Calculated properties

DFT-r2SCAN run on rutile (O2Ti), substitutional rhenium impurity at the titanium site (Re_Ti) finished: rhenium Bader net charge at a total defect charge of +3 = 3.16 e, rhenium Bader net charge at a total defect charge of +2 = 2.91 e, rhenium Bader net charge at a total defect charge of +1 = 2.66 e, rhenium Bader net charge at a total defect charge of 0 = 2.40 e, rhenium Bader net charge at a total defect charge of -1 = 2.19 e, rhenium Bader net charge at a total defect charge of -3 = 1.99 e
DFT-r2SCAN run on YAG (Al5O12Y3), substitutional rhenium impurity at the aluminum site (Re_Al), Wyckoff 16a site, 6-fold coordinated by O, mean neighbour distance 1.92 Å finished: rhenium Bader net charge at a total defect charge of -2 = 0.99 e